Simulation summary

triclinic YPSe4 [P-1, #2]; G0W0@r2SCAN, with spin-orbit coupling where it matters, averaged at 300 K, over all directions; ⟨me*⟩ (G₀W₀): 0.80 m₀
triclinic BeSi3H6 [P-1, #2]; HSE; computed minimum direct energy gap: 3.20 eV
tetragonal Sc3Hf3Os4Ir2 [P4/mmm, #123]; r²SCAN; bulk modulus: 207 GPa
tetragonal Ca2CuN2 [I4/mmm, #139], double counting: fixed, bands: r2scan, kelvin: 600; r2SCAN+DMFT at 600 K with a fixed double counting; relative change in resistivity for a tenfold reduction in the assumed scattering rate: 88 %